Calculations on p-type conduction in Y$_2$Hf$_2$O$_5$S$_2$ (#139) with r2SCAN+SOC yield a Seebeck coefficient at 900 K (doping 1e+18 per cm³) of 667 μV/K, a Seebeck coefficient at 900 K (doping 1e+19 per cm³) of 469 μV/K, a Seebeck coefficient at 900 K (doping 1e+20 per cm³) of 274 μV/K and a Seebeck coefficient at 900 K (doping 1e+21 per cm³) of 107 μV/K.

Calculations on p-type conduction in Cu$_3$VSe$_2$S$_2$ (#35) with HSE06+SOC yield a Seebeck coefficient at 900 K (doping 1e+18 per cm³) of 706 μV/K, a Seebeck coefficient at 900 K (doping 1e+19 per cm³) of 508 μV/K, a Seebeck coefficient at 900 K (doping 1e+20 per cm³) of 318 μV/K and a Seebeck coefficient at 900 K (doping 1e+21 per cm³) of 147 μV/K.

Calculations on holes in SrAgAsO4 (Cmcm) with r2SCAN+SOC yield a Seebeck coefficient at 900 K (doping 1e+18 per cm³) of 800 μV/K, a Seebeck coefficient at 900 K (doping 1e+19 per cm³) of 602 μV/K, a Seebeck coefficient at 900 K (doping 1e+20 per cm³) of 404 μV/K and a Seebeck coefficient at 900 K (doping 1e+21 per cm³) of 208 μV/K.

With HSE06+SOC, we obtain for conduction electrons in Ag$_3$InAl$_2$Se$_6$ (#82) a Seebeck coefficient at 900 K (doping 1e+18 per cm³) of -403 μV/K, a Seebeck coefficient at 900 K (doping 1e+19 per cm³) of -213 μV/K and a Seebeck coefficient at 900 K (doping 1e+20 per cm³) of -68 μV/K.

With r2SCAN+SOC, we obtain for conduction electrons in Si$_5$O(PO$_4$)$_6$ (#148) a Seebeck coefficient at 900 K (doping 1e+18 per cm³) of -559 μV/K, a Seebeck coefficient at 900 K (doping 1e+19 per cm³) of -362 μV/K and a Seebeck coefficient at 900 K (doping 1e+20 per cm³) of -176 μV/K.

With HSE06+SOC, we obtain for conduction electrons in Ba$_2$YInTe$_5$ (#36) a Seebeck coefficient at 900 K (doping 1e+18 per cm³) of -524 μV/K, a Seebeck coefficient at 900 K (doping 1e+19 per cm³) of -329 μV/K and a Seebeck coefficient at 900 K (doping 1e+20 per cm³) of -150 μV/K.

Calculations on p-type conduction in Cu$_2$ScInO$_4$ (#164) with HSE06+SOC yield a Seebeck coefficient at 900 K (doping 1e+18 per cm³) of 872 μV/K, a Seebeck coefficient at 900 K (doping 1e+19 per cm³) of 674 μV/K, a Seebeck coefficient at 900 K (doping 1e+20 per cm³) of 475 μV/K and a Seebeck coefficient at 900 K (doping 1e+21 per cm³) of 276 μV/K.

With HSE06+SOC, we obtain for conduction electrons in ZnNi(CN)$_4$ (#132) a Seebeck coefficient at 900 K (doping 1e+18 per cm³) of -788 μV/K, a Seebeck coefficient at 900 K (doping 1e+19 per cm³) of -589 μV/K, a Seebeck coefficient at 900 K (doping 1e+20 per cm³) of -391 μV/K and a Seebeck coefficient at 900 K (doping 1e+21 per cm³) of -195 μV/K.

With HSE06+SOC, we obtain for conduction electrons in Sr$_2$GaTaO$_6$ (#87) a Seebeck coefficient at 900 K (doping 1e+18 per cm³) of -777 μV/K, a Seebeck coefficient at 900 K (doping 1e+19 per cm³) of -578 μV/K, a Seebeck coefficient at 900 K (doping 1e+20 per cm³) of -382 μV/K and a Seebeck coefficient at 900 K (doping 1e+21 per cm³) of -200 μV/K.

Calculations on electrons in MgAl4O7 (C2/c) with HSE06+SOC yield a Seebeck coefficient at 900 K (doping 1e+18 per cm³) of -521 μV/K, a Seebeck coefficient at 900 K (doping 1e+19 per cm³) of -325 μV/K and a Seebeck coefficient at 900 K (doping 1e+20 per cm³) of -145 μV/K.

With HSE06+SOC, we obtain for holes in NaClO3 (P213) (remark: The holes are so heavy that they may hop rather than move in bands, which the calculation assumes) a Seebeck coefficient at 900 K (doping 1e+18 per cm³) of 853 μV/K, a Seebeck coefficient at 900 K (doping 1e+19 per cm³) of 654 μV/K, a Seebeck coefficient at 900 K (doping 1e+20 per cm³) of 456 μV/K and a Seebeck coefficient at 900 K (doping 1e+21 per cm³) of 255 μV/K.

Calculations on holes in Ba3SrSi2O8 (P-3m1) with r2SCAN+SOC yield a Seebeck coefficient at 900 K (doping 1e+18 per cm³) of 848 μV/K, a Seebeck coefficient at 900 K (doping 1e+19 per cm³) of 650 μV/K, a Seebeck coefficient at 900 K (doping 1e+20 per cm³) of 451 μV/K and a Seebeck coefficient at 900 K (doping 1e+21 per cm³) of 253 μV/K.